We ran PBEsol on F4SrZn [I4_1/a, tetragonal] (+1.5% biaxial strain parallel to (100)) and found that its median energy of the optical transitions is 12.82 eV, its energy relative to the unstrained cell is 1.000 meV/atom and its mean in-plane stress, positive in tension is 1.098 GPa.
When Ba2O5Sc2 [Pbam, orthorhombic] (under 2 GPa pressure) is calculated with PBEsol, the median energy of the optical transitions is 7.964 eV.
When 2H-WTe2 [P63/mmc] (at 4 GPa) is calculated with DD-RSH-CAM, the median energy of the optical transitions is 3.947 eV.
When CaHfPb2O6 [F-43m] is calculated with r2SCAN, the median energy of the optical transitions is 6.798 eV.